Simulation summary

PdS2Br6 in P-1, triclinic, 8 GPa by r²SCAN+rVV10 (remark: doubtful) => hole effective mass (harmonic mean over directions) 0.409 m₀
Al2SSe2 in Immm, orthorhombic by TASK (remark: doubtful) => hole effective mass (harmonic mean over directions) 0.513 m₀
Ba2MnP2O8 in C2/m, -1.6% biaxial strain in the (001) plane by HSE06 hybrid DFT (remark: doubtful) => hole effective mass (harmonic mean over directions) 1.792 m₀
GaBiAg2S4 in I-42m, tetragonal by WC => hole effective mass (harmonic mean over directions) 0.618 m₀